[HSE06-D3//r2SCAN+rVV10] InMe3 adsorbed on bare anatase TiO2(001), coverage 0.78 per nm², reacted: split into InCH3 (on O) and 2 × CH3 (on Ti), 2 In-C bonds opened (remark: not checked against measurements; the real surface's reconstruction is left out; the surface is metastable, as it has a lower form; other products may be lower): reactive adsorption energy from the gas (negative if exothermic) = -2.85 eV